Calculated properties

Calculations on an O atom (bonded to O and 2 Hf of the surface) of adsorbed atomic O on amorphous HfO2 with 6.7 F per nm² (coverage 0.84 per nm²) with r2SCAN ΔSCF on r2SCAN+rVV10 geometries (remark: not checked against measurements; one small patch, and a learned potential made the glass; the surface is metastable, as it has a lower form; a bond of the surface opens; less sure, as electrons probably drifted into a level that the hole pulls down) yield a core-level O 1s binding-energy shift (relative to O bonded to 2 H in gaseous H2O) of -2.17 eV and a final-state (screening) part of the O 1s shift (relative to O bonded to 2 H in gaseous H2O) of -3.98 eV.

With HSE06 ΔSCF on r2SCAN+rVV10 geometries, we obtain for an O atom (in C5H7O2; bonded to C, and to In of the surface; one of 2 alike) of reacted acetylacetone (enol) (split into C5H7O2 (on In) and H (on O)) on fluorinated bixbyite In₂O₃(111) at a bridging F coverage of 3.4 nm⁻² (θ = 0.56 nm⁻²) (remark: not checked against measurements; other products may be lower) a core-level O 1s binding-energy shift (relative to O bonded to C in gaseous Hacac) of -0.39 eV.

Calculations on an O atom (neighbours Ga at 1.86 Å (which has 4 O), Ga at 1.94 Å (5 O), Zn at 2.05 Å (5 O), In at 2.36 Å (6 O); 2.26 Å from the defect) at an O vacancy (charge +2; the missing O was bonded to 1 In, 2 Ga and 1 Zn; nearest metals In at 2.3 Å, Ga at 2.3 Å, Ga at 2.4 Å, Zn at 2.9 Å and Ga at 3.0 Å) in amorphous 3:2:1 indium-gallium-zinc oxide with LAK ΔSCF on r2SCAN geometries (remark: not checked against measurements; a learned potential made the glass; without the cell's charged background, about 0.2 eV higher per unit of positive charge) yield a core-level O 1s binding-energy shift (relative to its element's mean in the defect-free film) of 0.60 eV.

Calculations on a substitutional Be impurity at the In site neighboring a substitutional O impurity at the P site (Be_In–O_P) in zincblende indium monophosphide (charge +2, atom: O with 1 Be at 1.50 Å and 1 P at 1.61 Å, part of the defect) with PBEsol ΔSCF on r2SCAN geometries (remark: such values missed their lab check; one k-point can split like atoms by about 0.3 eV) yield a core-level O 1s binding-energy shift (relative to O on P's site at charge +1) of 0.79 eV.